Simulation summary

C₈H₁₃NO₆ in P2₁, no. 4 was studied in r2SCAN+SOC, where its valence spin splitting equals 0.00 meV and its conduction spin splitting equals 0.00 meV.